First-principles data

CuK$_3$O$_2$ (Pn$\bar{3}$m, cubic), P = 4 GPa by revTPSS => computed band gap 0.0 eV
O$_5$TaV (P2$_1$/m, monoclinic), -1% [100] uniaxial strain by PBEsol => computed band gap 1.5 eV
TaOS (Pmn21), at 6 GPa by PBE => computed band gap 0.0 eV
CsAu3AsCl (P3m1) by HSE06@PBE => computed band gap 1.1 eV
L12 Ag$_3$Mg (Pm$\bar{3}$m, cubic), (001) biaxial strain, ε = +1.5% by PBEsol => computed band gap 0.0 eV
rutile SnO2 (P42/mnm) by B3LYP => computed band gap 2.9 eV [expt.: band gap = 3.6 eV (n-type)]
GeSc$_2$Te$_4$, two-dimensional (2D) nanosheet by HSEsol => computed band gap 1.5 eV
ordered Hg$_{0.25}$Zn$_{0.75}$S$_{0.5}$Te$_{0.5}$ (P3m1, trigonal) by PBEsol => computed band gap 0.0 eV
Re2SSeTe2 (P3m1) by rVV10 => computed band gap 0.0 eV
CdS$_3$Zn$_2$ (Cmc2$_1$, orthorhombic) by HSE06@PBE => computed band gap 2.8 eV
Li3AsO4 (Pmn21), +0.5% biaxial strain in the (001) plane by HSE06@PBE => computed band gap 6.0 eV
La$_2$LuO$_6$Y (Pm, monoclinic), (100) biaxial strain, ε = -0.8% by HSE06 => computed band gap 5.5 eV
Cu$_3$NiRu (I4mm, tetragonal), (110) biaxial strain, ε = -0.8% by r2SCAN => computed band gap 0.0 eV
ordered AlAs$_{0.25}$Sb$_{0.75}$ (R3m, rhombohedral) by PBEsol => computed band gap 0.4 eV
FeNi$_2$O$_3$ (P$\bar{3}$m1, trigonal) by LDA => computed band gap 0.0 eV
Ba$_2$F$_8$PbSn (P4mm, tetragonal) by HSE06@PBE => computed band gap 4.3 eV